[PBEsol] InBP2 [R3m] (remark: doubtful: it includes the strain energy of another functional's geometry): ΔEf = 0.14 eV/atom
[PBEsol] LiCuAl10O16 [P2/m]: ΔEf = -2.84 eV/atom
[PBE] zeta-niobium(V) oxide (remark: doubtful: it includes the strain energy of another functional's geometry): ΔEf = -2.69 eV/atom [experimental value: Nb2O5 (phase not stated): formation enthalpy = -454 kcal/mol (298 K)]
[PBE] tungsten diphosphide [C2/m, no. 12] (remark: doubtful: it includes the strain energy of another functional's geometry): ΔEf = -0.38 eV/atom